First-principles data

We ran DFT-r2SCAN on La on Ru's site in RuAl in Pm-3m (remark: not checked against measurements) and found that its heat of solution of lanthanum (references: bulk La and bulk Ru) is 2.95 eV. We ran LAK on r2SCAN geometries on an O atom (bonded to 4 Zn at 1.97 to 1.98 Å) in amorphous Ga-Zn-O with Ga:Zn = 1:5 (defect-free, quenched sample 7) (remark: such values missed their lab check; a learned potential made the glass) and found that its nuclear quadrupole coupling constant C_Q of ¹⁷O is -1.70 MHz. When Pca2₁ ZrO₂ with 6.25% Sr on cation sites, compensated by vacancies on 3.12% of O sites ((001) film at +2% biaxial strain, one quasi-random Zr30Sr2O62 cell, uniform polarization reversal through the tetragonal structure) is calculated with HSE06 on r2SCAN+rVV10 geometries (remark: not checked against measurements; the tetragonal structure is distorted; the reversed state isn't stable), the barrier to reach the tetragonal phase is 13.6 meV per formula unit. We ran DFT-r2SCAN on PtAl2 in Fm-3m (fluorite-type structure, under a constant hydrostatic tension of 2 GPa, in tension along [111], other stresses relaxed, stress and strain counted from the hydrostatic state) (remark: past the first instability in r2SCAN) and found that its tensile stress (true) at 32.5% extension is 16.6 GPa and its tensile stress (true) at 35% extension is 16.1 GPa. When the reaction Ru(CH3C(O)CHC(CH2)O)(acac)(CO)2* → Ru(acac)(CO)2* + CH3C(O)CHC(CH2)O* on Ru(0001) (acac: acetylacetonate) is calculated with harmonic transition-state theory on rev-vdW-DF2 (remark: this method missed its lab check on barriers; a ligand is bound by another atom than usual; the barrier may be far too high, as the top wasn't joined to the reactant; no saddle, as the path falls straight to the products), the log10(k_rev/s⁻¹) at 300 °C, per site at unit coverages is 3.7. We ran DFT-r2SCAN on Au on Hf's site in HfZrO4 in Pc (net spin 0 μB at charge -3 and 1 μB at charge -4) (remark: it has rearranged away from the named sites; one charge is never the lowest (negative U); such energies were too low in their lab check) and found that its vertical photoionisation energy for electron release from charge state -4 is 1.54 eV. When the aqueous conversion of [TaO(H2SiO4)(OH)3(H2O)]²⁻ (distorted octahedral, singlet, ligand bound by 1 O, protonated at O ×2) to [TaO(H2SiO4)(OH)3]²⁻ (octahedral, singlet, ligand bound by 2 O, protonated at O ×2) (balanced by liquid water; ligand, in any protonation state: silicate) is calculated with LC-ωPBE-D3(BJ)/SMD//B3LYP-D4 with no outer waters (remark: not checked against measurements), the standard Gibbs energy difference (products − reactants) at 25 °C is -0.8 kJ mol⁻¹. When Ga on Zr's site next to Ga on Zr's site in monoclinic ZrO2 in P21/c (charge -1, spin 1/2, about C1 symmetry) is calculated with r2SCAN on HSE06 geometries (remark: this charge is never the stable one), the net unpaired spin on all gallium atoms combined is -0.01 electrons, the net unpaired spin on all oxygen atoms combined is 1.03 electrons and the net unpaired spin on all zirconium atoms combined is -0.01 electrons. When the reaction BH2OC(CF3)(CHC(CF3)(O))* → hfac* + BH2* on Rh(100) (hfac: hexafluoroacetylacetonate) is calculated with optB88-vdW//rev-vdW-DF2 (remark: the same calculation in rev-vdW-DF2 missed its lab check), the TS energy vs. gas-phase reactant is -1.87 eV. We ran r2SCAN+rVV10 on r2SCAN geometries on Ir interstitial in a-Zn₂SiO₄ (charge +3, Fermi level at mid-gap, mean over cells' lowest sites) (remark: not checked against measurements; a learned potential made the glass) and found that its solution energy with bulk iridium as the reference state is 2.72 eV and its incorporation energy relative to an isolated Ir atom is -4.86 eV. We ran optB88-vdW//rev-vdW-DF2 on adsorbed SiH₃OCH₃ on ZrSi₂(021) (axes c < a < b) with Si termination (remark: the same calculation in rev-vdW-DF2 missed its lab check on binding energies) and found that its adsorption Gibbs free energy ΔG_ads(T, p) at T = 200 °C and p = 10 Pa, harmonic approximation is 0.60 eV, its adsorption Gibbs free energy ΔG_ads(T, p) at T = 300 °C and p = 10 Pa, harmonic approximation is 0.89 eV and its adsorption Gibbs free energy ΔG_ads(T, p) at T = 400 °C and p = 10 Pa, harmonic approximation is 1.18 eV. When a C atom (bonded to N and 3 C; one of 2 alike) of intact adsorbed W(NtBu)2(NMe2)2 on hydroxyl-covered monoclinic HfO₂(1̄11) with OH densities of 2.3 nm⁻² (terminal) and 2.3 nm⁻² (bridging) (coverage 0.57 per nm²) is calculated with PBEsol ΔSCF on r2SCAN+rVV10 geometries (remark: its lab check passed, but had no case like this; at best metastable, as a reacted form is lower), the C 1s BE (vs. E_vac of the adsorbate-free surface, one-point calibration to experiment) is 291.18 eV. We ran r2SCAN-D4/SMD//B3LYP-D4 on Si–Si oxidation by HO₂⁻(aq) in silicon modeled as the Si(OH)₃-SiH₂SiH₃ cluster (3 further explicit waters, etchant at 1 mol/L, multistep oxidation) (remark: this method missed its lab check) and found that its overall free-energy barrier ΔG‡ (25 °C, largest climb from the reactants or any earlier minimum) is 35.1 kJ mol⁻¹ and its log10 of the Eyring rate constant per bond (s⁻¹) at 25 °C and 1 M etchant is 6.7. When the reaction O-H* + (O)2Zr(NEtMe)2* → (O)3Zr(NEtMe)* + HNEtMe (later ligand exchange; following O-H* + Zr(NEtMe)4 → O-Zr(NEtMe)3* + HNEtMe and then O-H* + O-Zr(NEtMe)3* → (O)2Zr(NEtMe)2* + HNEtMe; the grafted Zr is bonded to two O of the surface) on OH-covered a-SiO₂ with 4.1 OH sites per nm² (1.45 nm² cell) is calculated with HSE06-D3(BJ)//r2SCAN+rVV10 (remark: one patch of a glass that a learned potential made), the theoretical HOMO–LUMO gap of the thin slab before reaction (including surface states) is 4.81 eV, the vacuum-referenced highest occupied level of the unreacted slab is -6.22 eV and the slab ε_LUMO referenced to the vacuum level (before reaction) is -1.41 eV. We ran RPBE on r2SCAN geometries on Ag diffusion by exchange with a vacancy in ZrC (zirconium carbide) in No. 225 (on C's site, paired with a vacancy of C, rich limits set by the pure elements or spontaneous vacancies, ignoring other compounds) (remark: the same calculation in r2SCAN missed its lab check; diffusion in real samples may be far faster) and found that its diffusion activation energy at the equilibrium vacancy concentration under Zr-rich conditions is 3.00 eV and its diffusion activation energy at the equilibrium vacancy concentration under C-rich conditions is 3.88 eV. When polar orthorhombic (Pca21) HfO2 with Mg on 6.25% of the cation sites and compensating vacancies on 3.12% of the O sites ((001) film at -2% biaxial strain, one quasi-random Hf30Mg2O62 cell, single domain, axis 1 the long one and 3 along the polarization as counted from fluorite) is calculated with DFT-r2SCAN (remark: not checked against measurements), the e33 is -0.09 C/m², the e31 is -0.09 C/m², the e32 is -1.13 C/m², the e15 is 0.22 C/m² and the e24 is 0.88 C/m². We ran r2SCAN+rVV10 on monoclinic P21/c Hf₀.₅Zr₀.₅O₂ co-doped with Ba (3.12%) and Ta (6.25%) on the cation sublattice (stress-free, one quasi-random Zr15Hf14Ta2BaO64 cell) (remark: not checked against measurements) and found that its energy difference from the polar Pca2_1 phase, E − E(Pca2_1) is -32.0 meV per formula unit. When P_Si–F_O in sinoite (Si₂N₂O) (charge +1, spin 1/2, about C1 symmetry, nucleus: P with 3 N at 1.64 to 1.65 Å, part of the defect and with the most spin) is calculated with DD-PBE0 on HSE06 geometries (remark: the isotropic part lacks core polarization), the isotropic component of the phosphorus-31 hyperfine tensor is 1845 MHz and the anisotropic part of the ³¹P hyperfine tensor, (A∥ − a_iso)/2 is 184 MHz. We ran r2SCAN molecular dynamics on the recoil ejection of SiCl from the surface of Si₀.₅Ge₀.₅(100)-(2 × 1) with singly H-capped dimer atoms and 1.6 × 10¹⁴ cm⁻² of H replaced by Cl (kick along the outward normal to the group SiCl as a whole, which has 3 Si-Ge bonds to the surface and whose Si lies 1.94 Å below the highest atom, 1.22 nm² cell at 0 K, one trajectory after a recoil of 8.05 eV) and found that its SiCl height at 128.97 fs relative to its initial position is 3.52 angstrom and its SiCl height at 166.37 fs relative to its initial position is 4.03 angstrom. We ran HSE06-D3(BJ)//r2SCAN+rVV10 with a CCSD(T) cluster correction on the etch step (*N)2(*NH)Si(OCH3) + HF(g) + H2O(g) → (*N)2(*NH)SiF + CH3OH(g) + H2O(g) (HF replacing OCH3, with H2O as the proton's relay) on β-Si₃N₄(0001) surface with 6.0 NH₂ groups and 6.0 NH groups per nm² (1.50 nm² cell) (remark: r2SCAN+rVV10 missed its lab check on barriers; a lower path may exist; a proton is already shared or passed in the adsorbed state) and found that its barrier height ΔE‡ above the adsorbed pre-reaction complex is 1.79 eV. When copper at a coherent Σ3 (111)[11̄0] twin boundary in face-centered cubic aluminum (substituting for Al, 2.89 solute atoms per nm²) is calculated with PBEsol + Landauer transport (remark: the same calculation in r2SCAN missed its lab check on pure metals' clean boundaries; the solute hardly binds there; the solute's site lies off the boundary plane; the functionals differ widely on the added resistance; may not be converged), the solute-induced increase in specific grain boundary resistance is 0.002 fΩ m², the specific resistance (resistance × area) is 0.133 fΩ m², the mean electron reflectivity is 16.4 % and the Landauer conductance per unit area is 1.231 ×10¹⁵ S/m². When Zn_Al–Si_Al in α-Al₂O₃ in No. 167 (charge -1, spin 1/2, about C1 symmetry, nucleus: O with 3 Al at 1.80 to 1.92 Å, 2.32 Å from the atom with the most spin) is calculated with DD-PBE0 on HSE06 geometries (remark: this charge is never the stable one), the ¹⁷O isotropic hyperfine coupling constant is -96.2 MHz, the A_dip(¹⁷O) (A∥ = A_iso + 2A_dip) is -11.4 MHz, the ¹⁷O quadrupole coupling constant is 2.64 MHz and the atomic spin population (Voronoi partitioning) is 0.083 electrons. When the reaction O-H* + WF6 → O-WF5* + HF (first ligand exchange) on AlN(101̄0) surface terminated by one OH per top-layer Al and one H per top-layer N (0.93 nm² cell) is calculated with HSE06-D3(BJ)//r2SCAN+rVV10 (remark: not checked against measurements; other bonds change too), the binding energy before reaction (negative if bound) is -1.24 eV. We ran HSE06 on r2SCAN geometries on an O atom (bonded to 2 Ga and 1 Zn; 2.50 Å from the defect) at interstitial H (charge +1; as a hydroxyl; nearest metals Ga at 2.5 Å, Ga at 2.5 Å, Zn at 2.6 Å, In at 2.7 Å and In at 2.7 Å) in amorphous In-Ga-Zn-O (In:Ga:Zn = 2:1:2) (remark: such values missed their lab check; a learned potential made the glass; includes a lasting rearrangement of the glass) and found that its nuclear quadrupole coupling constant C_Q of ¹⁷O is 5.40 MHz. We ran HSE06 ΔSCF on r2SCAN geometries on V_Hf–Ti_Hf in zircon-type HfSiO₄ (charge 0, atom: Ti with 7 O at 1.84 to 2.18 Å, part of the defect) (remark: such values missed their lab check, which had only other elements) and found that its Ti 2p core-level binding energy shift relative to substitutional Ti on the Hf site in charge state 0 is -0.31 eV. When P_N–F_N in wurtzite GaN in No. 186 (charge +1, spin 1/2, about C1 symmetry, nucleus: Ga with 4 N at 1.93 to 1.95 Å, 5.17 Å from the atom with the most spin) is calculated with PBEsol on HSE06 geometries (remark: this charge is never the stable one), the atomic spin population (Voronoi partitioning) is 0.008 electrons. When wurtzite AlN with Zn on 16.7% of the cation sites and Hf on 16.7% of the cation sites ((0001) film at +2% biaxial strain, one quasi-random Al32Zn8Hf8N48 cell, uniform polarization reversal through the layered hexagonal structure) is calculated with HSE06 on r2SCAN+rVV10 geometries, the theoretical band gap (at the transition state) is 1.98 eV. When the reaction Ta((CH3)3CN)(N(CH3)2)3(NH)* → Ta((CH3)3CN)(N(CH3)2)2(NH)* + N(CH3)2* on N-terminated ε-TaN(10-11) is calculated with rev-vdW-DF2 (remark: this method puts whole depositions too far uphill), the reaction energy with each species adsorbed separately is -1.43 eV. When the reaction Al-O + H2 → Al-H + H-O of one molecule with one Al-O bond in a-LaAlO₃ (at one 1.81 Å bond picked as typical, with the attacked Al bonded to 5 O, and the leaving O to 2 Al and 1 La at angles of 114° and 125° to the bond) is calculated with transition-state theory on r2SCAN+rVV10 (remark: not checked against measurements; a learned potential made the glass; other bonds change too; may be several orders of magnitude too high; the search is unsure in glasses with a metal; includes the molecule's move from another atom, where it may react more easily; the attacked bond doesn't fully break; no tunnelling or back reaction), the log₁₀ of the elementary-step rate constant in s⁻¹ once the molecule has reached the bond, at 25 °C is -12.4. When selenium-doped InSb (F-43m) with a dopant concentration of 2.3×10²⁰ atoms/cm³ (1.56% of the antimony replaced) (periodic array of neutral dopants, at the undoped r2SCAN+rVV10 lattice, no spin-orbit coupling) is calculated with LAK on r2SCAN geometries (remark: the same calculation in HSE06 missed its lab check; the sampled k-points may miss some valleys), the optical bandgap increase of the undoped host with as many excess electrons in a homogeneous neutralizing background is 0.806 eV, the m*_opt (undoped host + jellium, same electron concentration) is 0.165 m_0 and the intraband plasma frequency of the pure host at equal electron doping with a homogeneous neutralizing background is 1.37 eV. We ran DFT-HSE06 on Be_Si–Al_Si in 4H-SiC (in its lowest form at each charge) (remark: the pair may not be bound; not checked against measurements) and found that its lowest eigenvalue of the elastic dipole tensor in charge state -2, with the Fermi level at the VBM (positive for lattice expansion) is 1.6 eV, its intermediate principal value of the elastic dipole tensor (positive = expansive) for charge state -2, Fermi level at the VBM is 4.0 eV and its largest principal elastic dipole component, q = -2, Fermi level referenced to and set at the VBM (positive sign for lattice dilation) is 10.3 eV. We ran PBE0-D3(BJ)//ωB97X-D3(BJ) on the gas-phase addition WOCl4 + HF → W(OH)Cl4F (remark: not checked against measurements) and found that its singlet TS enthalpy relative to isolated reactants (T = 298 K) is 71.1 kJ mol⁻¹.